Computed values

formula	system	functional	remark	result
(101) face of α-cristobalite (SiO2) bearing 4.9 single silanols (≡Si–OH) per square nanometre	reaction O-SiH2Me* + NH3 → O-SiHMe(NH2)* + H2 (co-reactant's ligand exchange; following O-H* + SiH3Me → O-SiH2Me* + H2; the grafted Si is bonded to one O of the surface), 1.63 nm² cell	HSE06-D3(BJ)//r2SCAN+rVV10 with a CCSD(T) cluster correction	not checked against measurements	energy of adsorption of the unreacted species (exothermic taken as negative) -0.67 eV; E_rxn (non-interacting reactants to non-interacting products) -0.84 eV; ΔE (separated reactants → adsorbed products, before desorption) -0.91 eV; volatile by-product desorption energy 0.06 eV
W(110)/m-HfO2(010)/W(110) stack with 5.6 extra O atoms per nm²	O atom (bonded to 2 Hf at 1.95 to 1.99 Å and 1 W at 2.15 Å; 2.0 Å from the defect's centre; 2.2 Å into the monoclinic HfO2(010) from the electrode's outer plane) at an O vacancy (3.9 Å into the monoclinic HfO2(010) from the electrode's outer plane) in a stack	LAK ΔSCF on r2SCAN geometries	atoms' shifts narrowly missed their lab check; one small model of the interface; includes a wider rearrangement of the stack; the oxide's binding energies are probably too high	O 1s XPS peak position in binding energy (E_F = 0, calibrated to one measured peak) 530.69 eV